gas-phase dissociative electron attachment e⁻ + AlH2(OEt) → AlH(OEt)⁻ + H
functional: B2GP-PLYP-D3(BJ)//ωB97X-D3(BJ)
remark: not checked against measurements
thermochemical onset at 0 K: 2.47 eV

CH2CH2OH adsorbed on Rh(111) precovered with 6.0 Cl per nm², 1.01 nm² cell
functional: rev-vdW-DF2
d(C_ads–Rh_surf), shortest: 2.10 angstrom
d(O_ads–Rh_surf), shortest: 2.15 angstrom
d_max(C-H) within the adsorbate: 1.11 angstrom
carbon–carbon bond length in the adsorbate: 1.51 angstrom
d_C–O of the adsorbed species: 1.46 angstrom
d_O–H of the adsorbed species: 1.00 angstrom